1. reaction of adsorbed Al(N(CH3)2)2 with adsorbed RhCl3 to give adsorbed Al(N(CH3)2)2Cl and RhCl2 on the Al/Rh-terminated (110) surface of RhAl: harmonic transition-state theory on optB88-vdW//rev-vdW-DF2 (remark: the same calculation in rev-vdW-DF2 missed its lab check on barriers; the path may rise further; only an estimate, as no saddle converged) common logarithm of the rate constant of the forward reaction in s⁻¹ per site, at 200 °C and unit coverages 11.0, common logarithm of the rate constant of the forward reaction in s⁻¹ per site, at 300 °C and unit coverages 11.4, common logarithm of the rate constant of the forward reaction in s⁻¹ per site, at 400 °C and unit coverages 11.7, base-10 logarithm of the per-site reverse rate constant in s⁻¹ at 300 °C and unit coverages 1.6
2. wurtzite AlN with 4.17% Mg and 2.08% Ta on the cation sublattice, stress-free, one quasi-random Al45Mg2TaN48 cell, single domain: r2SCAN+rVV10 (remark: this method missed its lab check) piezoelectric strain coefficient d33 6.1 pm/V, piezoelectric strain coefficient d31 -2.4 pm/V, piezoelectric strain coefficient d15 -2.7 pm/V, d33,f (clamped film, along c) 4.58 pm/V
3. (0001) face of beta-Si3N4 bearing 6.0 NH2 and 6.0 NH species per square nanometre, surface N atom (bonded to H and Si, and to Zr of the adsorbate; accepting an H bond from N, donating an H bond to N; 0.1 Å above the adsorbate-free surface's top heavy atom) beside the adsorbed product of the step N-H* + ZrCp(NMe2)3 → N-Zr(C5H5)(NMe2)2* + HNMe2, coverage 0.67 per nm²: r2SCAN on r2SCAN+rVV10 geometries (remark: the product may have lower forms) ground-state Bader charge of N -1.83 e, Bader charge on N in the core-hole state, including the charge of the hole -1.50 e
4. gas-phase reaction Zr2Br8 → 2 ZrBr4: ωB97M-V//PBE0-D3(BJ) (remark: not checked against measurements) heat of dissociation at 298 K 34.4 kJ/mol
5. H/Si(001)-(2×1), neutral P atom on Si's site, 2.36 nm² cell: rev-vdW-DF2//r2SCAN+rVV10 (remark: r2SCAN+rVV10 missed its lab check) energy change on moving the atom from the ninth to the sixth layer 0.01 eV, segregation energy from the ninth atomic layer to the top atomic layer, with that site's H gone to the gas as ½ H2 (negative if favourable) -0.66 eV
6. HfSiO4 (I41/amd), vacancy of Hf next to interstitial H, charge 0, spin 1/2, about C1 symmetry, nucleus: H with 1 O at 0.97 Å, part of the defect, 2.74 Å from the atom with the most spin: HSE06 hybrid DFT (remark: this charge is never the stable one) ¹H Fermi contact coupling 0.01 MHz, ¹H anisotropic hyperfine constant b (A∥ = a + 2b) 3.25 MHz, spin-up minus spin-down electron count in the atom's Voronoi cell 0.000 electrons
7. SiH(NMe2)3 adsorbed on θ-TaN(0001), with a full layer of NH in the places of the next N, coverage 1.12 per nm², intact: r2SCAN+rVV10 (remark: an idealized termination) shortest nonbonded H···H distance between adsorbate and surface 2.01 Å, largest Δd(Si-N) on adsorption 0.010 Å
8. dissociative ionization of gaseous SbH2Cl into SbHCl + H⁺ + 2 e⁻ by electron impact: CCSD(T)//ωB97X-D3(BJ) (remark: not checked against measurements) 0 K thermochemical limit for the reaction 16.30 eV
9. gas-phase electron-impact dissociative ionization TiS + e⁻ → Ti⁺ + S + 2e⁻: PBE0-D3(BJ)//ωB97X-D3(BJ) (remark: not checked against measurements) 0 K thermochemical limit for the reaction 11.32 eV
10. gas-phase reaction SiMe3(NEt2) → SiMe3 + NEt2: r2SCAN-D4//PBE0-D3(BJ) (remark: not checked against measurements) bond dissociation enthalpy (BDE) at 298 K 355.6 kJ/mol
11. free-standing ZrO2 slab (parent phase: polar orthorhombic Pca21, orientation: (101), cation layers: 8), polar axis c, with 5 H2O taken up on each face per 37 Å² cell: one-shot HSE06 on r2SCAN+rVV10 orbitals and geometries (remark: not checked against measurements; it may have no barrier to the lower form; some molecules are loosely bound and turn easily; sensitive to the arrangement of H; only metastable; the k-mesh can miss a band edge) bulk-referenced electron affinity (positive polarization face) -0.25 eV, χ (bulk CBM, P⁻ surface) 3.33 eV
12. amorphous HfO2 with 6.7 OH per nm², reaction O-H* + Hf(NMe2)4 → O-Hf(NMe2)3* + HNMe2 (Hf(NMe2)4 = tetrakis(dimethylamido)hafnium) at a full inhibitor layer of 1,3-dimethylimidazol-2-ylidene (bound by IMe + H* → C5H9N2*; 0.8 per nm²), 1.19 nm² cell: r2SCAN+rVV10 (remark: one patch of a glass that a learned potential made) q_Bader of the reacting O atom at the transition state -1.36 e, q_Bader of the reacting H atom at the transition state 0.57 e, q_Bader of the reacting Hf atom at the transition state 2.53 e, q_Bader of the reacting N atom at the transition state -1.23 e
13. AlN, H_i–V_Al, charge +1, spin 3/2, about Cs symmetry, nucleus: Al with 4 N at 1.87 to 1.90 Å, 1.9 Å from the atom with the most spin, mean of 2 alike: DD-PBE0 on HSE06 geometries (remark: a state with opposed spins is lower; the ground state is unsure) ²⁷Al nuclear quadrupole coupling constant (NQCC) 5.09 MHz, spin-up minus spin-down electron count in the atom's Voronoi cell 0.002 electrons
14. a-In–Ga–Zn–O with cation ratio In:Ga:Zn = 4:1:1, O atom (bonded to 3 In; 3.15 Å from the defect) at interstitial H (charge -1; as H on metal; nearest metals In at 1.8 Å, In at 2.0 Å, In at 2.9 Å, In at 3.0 Å and Ga at 3.0 Å): r2SCAN meta-GGA (remark: not checked against measurements; a learned potential made the glass; usually not the lowest form at this charge; without the cell's charged background, about 0.2 eV higher per unit of positive charge; with the core hole its sign may differ) initial-state chemical shift of the O 1s binding energy from its mean in the defect-free film -0.30 eV, change in the atom's initial-state O 1s binding energy on introducing the defect -0.30 eV
15. Ca3Ni7B2 (R-3m), r2SCAN structure: LAK + Boltzmann transport with a constant relaxation time (remark: the same calculation in r2SCAN missed its lab check on Hall coefficients for a constant mean free path; so anisotropic that a polycrystal's value can lie far from the mean) normal Hall coefficient at 295 K (low field along a, negative for n-type conduction) -13.9 ×10⁻¹⁰ m³/C, initial slope dρ_H/dB of the ordinary Hall resistivity at 295 K for B ∥ c (negative if electron-like) 1.93 ×10⁻¹⁰ m³/C, direction-averaged ordinary low-field Hall coefficient RH at 295 K (negative for electrons) -8.60 ×10⁻¹⁰ m³/C
16. the reaction CH2C(O)CHC(CH2)O* → CH2C(O)CHC(CH)O* + H* on Pt(111): harmonic transition-state theory on optB88-vdW//rev-vdW-DF2 (remark: the same calculation in rev-vdW-DF2 missed its lab check on barriers) log10 of the forward rate constant in s⁻¹ at 200 °C 4.9, log10 of the forward rate constant in s⁻¹ at 300 °C 6.4, log10 of the forward rate constant in s⁻¹ at 400 °C 7.5, base-10 logarithm of the per-site reverse rate constant in s⁻¹ at 300 °C and unit coverages 6.6
17. gaseous chlorodimethylaluminium (AlMe2Cl), Al atom (bonded to 2 C and Cl), isolated molecule: r2SCAN on r2SCAN+rVV10 geometries ground-state Bader charge of Al 2.26 e, Bader charge on Al in the core-hole state, including the charge of the hole 2.31 e
18. electron-impact ion-pair formation from gas-phase WCl(OH) giving W(OH)⁺ and Cl⁻: CCSD(T)//ωB97X-D3(BJ) (remark: not checked against measurements; a ground state's spin is unsure) 0 K thermochemical limit for the reaction 8.67 eV
19. (101)-oriented α-cristobalite SiO2 with 2.4 O–TMS and 2.4 OH surface groups per 100 Å², band of the symmetric Si-C stretch of CH3 bonded to Si (mixed with the motion of the slab's own bonds; 4 modes per cell), 1.6 nm² cell: r2SCAN+rVV10 (remark: one of several forms of this termination; less sure, as it couples to atoms that were held) relative weight of the specified vibration in the band 59 %
20. gas-phase dissociative ionization e⁻ + C5Me5 → C10H14 (SMILES C=C1C(C)=C(C)C(C)=C1C) + H⁺ + 2 e⁻, parent molecule: pentamethylcyclopentadienyl radical: r2SCAN-D4//ωB97X-D3(BJ) (remark: not checked against measurements) 0 K thermochemical limit for the reaction 15.92 eV
21. monoclinic P21/c Hf0.5Zr0.5O2 with 9.38% cation-site Pb doping and 4.69% of O sites vacant for charge compensation, stress-free, one quasi-random Zr15Hf14Pb3O61 cell: r2SCAN meta-GGA (remark: not checked against measurements) shortest axis of the pseudocubic unit cell 5.184 Å, pseudocubic lattice parameter bpc, with apc ≤ bpc ≤ cpc 5.189 Å, maximum pseudocubic lattice parameter 5.358 Å
22. reduced-density amorphous InGaZnO4 (ρ = 4.75 g cm⁻³), O atom (bonded to 2 In and 1 Ga; to 2 In, 1 Ga and 1 Zn without the defect; 3.16 Å from the defect) at an O vacancy holding two H (charge +2; as one H on metal and a hydroxyl; the missing O was bonded to 1 In and 3 Zn; nearest metals Zn at 1.9 Å, In at 1.9 Å, Zn at 2.0 Å, Zn at 3.1 Å and Zn at 3.2 Å): r2SCAN meta-GGA (remark: not checked against measurements; a learned potential made the glass; without the cell's charged background, about 0.2 eV higher per unit of positive charge; with the core hole its sign may differ) initial-state chemical shift of the O 1s binding energy from its mean in the defect-free film -0.01 eV, change in the atom's initial-state O 1s binding energy on introducing the defect -0.14 eV
23. B2H6 adsorbed on the clean MgO(100) surface, coverage 0.71 per nm², intact: ωB97M-V//r2SCAN+rVV10 (remark: not checked against measurements; at best metastable, as a reacted form is lower in r2SCAN+rVV10) E_slab+ads − E_slab − E_ads,free -0.33 eV
24. Li7Sn2 (Cmmm), r2SCAN structure, axes c < a < b: HSE06 hybrid DFT average Fermi velocity 6.77 ×10⁵ m/s
25. AlP (F-43m), Cu interstitial at the (111) intrinsic stacking fault, charge +1, relative to its lowest site in the bulk on the polar fault's lower-energy side: r2SCAN (VASP) (remark: not checked against measurements; uncertain by about 0.005 eV from the potential step across the fault) E_site (5.2 Å from the fault midplane toward the cation face, neighbors: 4 P) -0.002 eV, defect site energy at a distance of 10.7 Å from the central plane of the fault in the anion-face direction (coordination: 4 P) 0.070 eV, E_site (11.4 Å from the fault midplane toward the anion face, neighbors: 4 Al + 3 P) 0.714 eV
26. monoclinic Ga2O3, Cr_Ga, charge +1, spin 1, on the Ga site with 6 O at a mean 2.00 Å, about Cs symmetry: DD-PBE0 on HSE06 geometries sum of Cr atomic spin populations 2.01 electrons, sum of Ga atomic spin populations 0.03 electrons, sum of O atomic spin populations -0.05 electrons
27. Si–N bond cleavage by HF together with H3O⁺ in the silicon nitride cluster model Si(OH)3-NHSiF3 in aqueous solution, 3 further explicit waters, etchant at 1 mol/L, its parts already together, associative path: ωB97M-V/SMD//B3LYP-D4 (remark: this method missed its lab check) relative electronic energy of intermediate 3 (adduct, separated reactants as zero) -63.5 kJ/mol, electronic energy of the fourth transition state relative to the separated reactants (Si-N breaks and H transfer) -52.7 kJ/mol, relative electronic energy of the product complex (separated reactants set to zero) -96.7 kJ/mol
28. a-In–Ga–Zn–O with cation ratio In:Ga:Zn = 3:1:1, O atom (bonded to 3 In and 1 Zn at 1.99 to 2.24 Å), defect-free, quenched sample 1: HSE06 on r2SCAN geometries (remark: such values missed their lab check; a learned potential made the glass) oxygen-17 quadrupolar coupling C_Q 2.84 MHz
29. ZnO(10-10) (wurtzite, clean surface), Cl atom (in ClMoO2; bonded to Mo, and to Zn of the surface) of the adsorbed product of the step MoO2Cl2 → MoO2Cl* + Cl*, coverage 0.75 per nm²: PBEsol ΔSCF on r2SCAN+rVV10 geometries (remark: not checked against measurements; the product may have lower forms) chemical shift ΔEb of the chlorine 2p3/2 binding energy relative to chlorine bonded to molybdenum in MoO2Cl2 vapour -2.27 eV
30. zinc-blende GaAs (F-43m), V on Ga's site, neutral, 2 unpaired electrons, 1e20 defects/cm³: PBEsol (partly with r2SCAN force constants) + T-matrix and Boltzmann transport (remark: the same calculation in r2SCAN missed its lab check; leaves out scattering by the defect's spin or reorientation; from a small supercell, whose images affect the defect strongly) lattice thermal conductivity reduction at 300 K 24 %, additional thermal resistivity at 300 K 8.7 m K/kW
31. tetragonal (P42/nmc) Hf0.5Zr0.5O2 with Er on 6.25% of the cation sites and compensating vacancies on 1.56% of the O sites, clamped to the polar phase's (001) plane at +2% biaxial strain, in its own lowest orientation, one quasi-random Hf15Zr15Er2O63 cell: r2SCAN+rVV10 (remark: this method missed its lab check; the tetragonal cell is distorted, and is tetragonal only on average) mean static k value at fixed strain 17.6, static relative permittivity perpendicular to the film plane, strain held fixed, 4-fold axis lying in the plane 19.3, lowest principal static dielectric constant at constant strain 14.0, intermediate principal static dielectric constant (strain-clamped) 18.9, highest principal component of the static clamped-strain permittivity 19.9
32. gaseous HfHCl2, name: dichlorohydridohafnium: ωB97M-V without VV10//ωB97X-D3(BJ) (remark: not checked against measurements) rotationally averaged electronic polarisability in the static limit 11.2 Å³